1. V6RhCo (Pm-3), Ir substituting for Co, 1 in 4: DFT-r2SCAN energy of substitution -1.6 eV
2. CeCo4B4-type YRh4B4, C_B defect, 1 out of 16: SevenNet-0 (machine-learned potential) energy of substitution 1.7 eV
3. monoclinic ordered Cd0.6Hg0.4Te (No. 8), Cl_Te defect (next to 4 Cd), 1 out of 15: DFT-PBEsol energy of substitution 0.1 eV
4. NiAs-type magnesium telluride, vanadium substituting for Mg, 1 out of 36: r²SCAN+D3(BJ)-ATM energy of substitution 0.9 eV
5. alpha-germanium selenide, Co_Ge defect, 1 out of 16: DFT (LDA) (remark: doubtful: it includes the strain energy of another functional's geometry) energy of substitution 2.1 eV
6. Cu2Cr3TaS8 (R-3m), Ni substituting for Cr, 1 in 6: DFT-r2SCAN (remark: not the ground state) energy of substitution 2.0 eV
7. Sc2GaAl3N6 (P4mm), Ca substituting for Sc (site 1 of 2), 1 in 8: DFT-HSE06 (remark: doubtful: it includes the strain energy of another functional's geometry) energy of substitution 5.3 eV
8. awaruite (Ni3Fe), Re_Ni defect, 1 out of 24: DFT-r2SCAN energy of substitution 1.4 eV
9. ordered W0.5Mo0.5S2, Sc_Mo defect in a sheet, 1 out of 6: DFT-PBEsol (remark: doubtful) energy of substitution 0.5 eV
10. tetragonal PtPd5Ag4 (No. 123), Li_Pd defect (site 1 of 3), 1 out of 20: PET-OMat-S (machine-learned potential) energy of substitution -1.0 eV
11. monoclinic MgCd5SeTe5 (No. 6), S_Te defect (site 1 of 5), 1 out of 10: r²SCAN+D4+SOC (remark: doubtful: it includes the strain energy of another functional's geometry) energy of substitution -0.5 eV
12. rhombohedral americium antimonide (No. 166), La_Am defect, 1 out of 14: rVV10 (remark: doubtful: it includes the strain energy of another functional's geometry) energy of substitution -0.8 eV
13. chalcopyrite cadmium germanium arsenide, In_Cd defect, 1 out of 10: DFT-HSE06 (remark: doubtful) energy of substitution 0.7 eV
14. rhombohedral LiF2H (No. 166), S_F defect, 1 out of 16: SevenNet-l3i5+D3(BJ) (machine-learned potential) energy of substitution 5.6 eV
15. orthorhombic K2P3 (No. 70), Ba_K defect (8-fold site), 1 out of 16: DFT-HSE06 (remark: doubtful: it includes the strain energy of another functional's geometry) energy of substitution -0.3 eV
16. tetragonal SrAu2ZnGa (No. 119), In_Ga defect, 1 out of 5: DFT-PBEsol energy of substitution 0.2 eV
17. Ca4Zr3TaN8 (R-3m), W substituting for Zr, 1 in 6: r²SCAN+D3(BJ) energy of substitution 3.9 eV
18. orthorhombic Hf3AlN (No. 63), Se_N defect, 1 out of 6: DFT-r2SCAN (remark: doubtful) energy of substitution 3.2 eV
19. rhombohedral sodium hexafluorogallate (No. 148), Ge_Ga defect, 1 out of 4: DFT-PBEsol energy of substitution 2.7 eV
20. hexagonal trivanadium tetrasulfide (No. 176), I_S defect (4-fold site), 1 out of 16: DFT (LDA) (remark: doubtful: it includes the strain energy of another functional's geometry) energy of substitution 1.4 eV
21. K2InBiBr6 (R3), Cd substituting for In, 1 in 4: DFT-PBEsol (remark: doubtful) energy of substitution 0.5 eV
22. cubic SrRu4Sb12 (No. 204), Bi_Sb defect, 1 out of 24: DFT-r2SCAN energy of substitution 0.5 eV
23. D022 tantalum trialuminide, Ni_Ta defect, 1 out of 9: DFT-HSE06 energy of substitution 1.2 eV
24. rhombohedral Y2Hf3Zn2 (No. 160), Cd_Zn defect (next to 4 Hf, 4 Y and 3 Zn), 1 out of 8: DFT-HSE06 (remark: doubtful: it includes the strain energy of another functional's geometry) energy of substitution 0.3 eV
25. Pt6AgSn (P4/mmm), Mg substituting for Ag, 1 in 4: DFT (LDA) (remark: doubtful: it includes the strain energy of another functional's geometry) energy of substitution -2.7 eV
26. rhombohedral IGZO (No. 160), Au_Zn defect, 1 out of 4: DFT-HSE06 energy of substitution 5.3 eV
27. cubic HoNi4Au (No. 216), Lu_Ho defect, 1 out of 4: DFT-r2SCAN (remark: doubtful: the cells may be in different spin or electronic states, so their differences needn't come from the stated change) energy of substitution 1.7 eV
28. monoclinic In6P5As (No. 6), Se_As defect, 1 out of 4: DFT-HSE06 (remark: doubtful: it includes the strain energy of another functional's geometry) energy of substitution 0.2 eV
29. monoclinic CaGa4O7 (No. 15), Se_O defect (site 1 of 4), 1 out of 14: r²SCAN+D3(BJ)-ATM energy of substitution 4.1 eV
30. hexagonal Pd2InSb (No. 187), Ga_In defect, 1 out of 8: DFT-HSE06 energy of substitution 0.1 eV
31. CsLiHgTe2 (I-4m2), Mn substituting for Li, 1 in 5: PET-OMat-S (machine-learned potential) energy of substitution 1.9 eV
32. Ti2AlC MAX phase, Pb_Ti defect, 1 out of 16: r²SCAN+SOC (remark: doubtful: it includes the strain energy of another functional's geometry) energy of substitution 5.1 eV